## tetragonal (P42/nmc) Hf0.5Zr0.5O2:La with La at a cation-site fraction of 6.25% and compensating V_O at an O-site fraction of 1.56%, clamped to the polar phase's (111) plane at +3% biaxial strain, in its own lowest orientation, one quasi-random Hf15Zr15La2O63 cell
r²SCAN+rVV10 results
remark: the tetragonal cell is distorted, and is tetragonal only on average
volumetric mass density: 7.913 g/cm3
effective polar optical phonon frequency: 240 cm^-1

## InGaZnO4 (P2/m), Li on Zn's site next to N on O's site, Ga and Zn ordered in rows, charge +3, C1 symmetry, local vibrational mode: the 2nd highest of 3 found about its light atoms, an asymmetric O-N-O stretch
DFT-r2SCAN results
remark: its lab check passed, but had no case like this; further local modes may be missing
mode frequency (harmonic): 854 cm^-1
harmonic vibrational frequency with the defect's ¹⁴N replaced by ¹⁵N: 837 cm^-1
harmonic vibrational wavenumber after ⁷Li → ⁶Li substitution of the defect Li atom: 857 cm^-1

## clean (111) facet of Cu, reaction HfCl4 → HfCl3* + Cl* at a full inhibitor layer of diethyl sulfide (bound by Et2S → C4H9S* + ½ H2; 2.7 per nm²), 1.48 nm² cell
r²SCAN+rVV10 results
remark: not checked against measurements; the inhibitors move aside, over an unknown barrier
energy of the adsorbed products relative to the separated reactants: -0.99 eV

## MeCp adsorbed on Rh(111)
r²SCAN+rVV10//rev-vdW-DF2 results
remark: the same calculation in rev-vdW-DF2 missed its lab check; the slab's lower magnetic state isn't used
reaction energy of formation from gaseous CH4 and gaseous H2: 4.52 eV

## one Mg atom on free-standing pristine monolayer 1T-TiS2
HSE06+rVV10 on r²SCAN+rVV10 geometries results
remark: the same calculation in r2SCAN+rVV10 missed its lab check
Eb at the lowest-energy site, relative to the free atom (positive = bound): 2.34 eV
saddle-point energy for permeation relative to the free atom: 0.46 eV

## solid Ti(C8H9)(C7H7) (C8H9 has SMILES C=CCc1ccc[cH-]1, C7H7 has SMILES C1=CC=C[CH-]C=C1), molecular crystal, space group P21/c, 4 formula units per primitive cell, hypothetical packing copied from the Zr analogue, an ordered model of a disordered crystal
r²SCAN+rVV10//rev-vdW-DF2 results
remark: the same calculation in rev-vdW-DF2 missed its lab check on differences between like compounds
static-lattice sublimation energy: 116.6 kJ/mol
sublimation enthalpy at 298 K, estimated as the static lattice energy magnitude minus 2RT: 111.7 kJ/mol

## periclase (magnesium oxide), nickel interstitial, neutral, 1e20 defects/cm³
r²SCAN + T-matrix and Boltzmann transport results
remark: this method missed its lab check; rough, as an atom is too loosely held to be harmonic
phonon thermal conductivity at 300 K including only the defect's force-constant perturbation and not its mass: 31.7 W/(m K)

## pseudomorphic Ru on bare WC(0001), ending in W
r²SCAN+rVV10 results
remark: this method missed its lab check on wetting
layer 1 addition energy per atom, relative to the equilibrium bulk metal (negative: wets): -0.36 eV
formation energy per atom of monolayer 2 relative to the unstrained bulk metal: 0.66 eV
formation energy per atom of monolayer 3 relative to the unstrained bulk metal: 0.21 eV
surface energy change Δγ at 1 ML, with the film metal referenced to its bulk: -0.79 J/m²
first-layer binding energy per atom with respect to isolated gas-phase atoms (positive if bound): 7.03 eV